First-principles data

According to r2SCAN, V5Cr4Mn (space group P4/mmm) has a states at the Fermi level of 0.81 per eV per atom.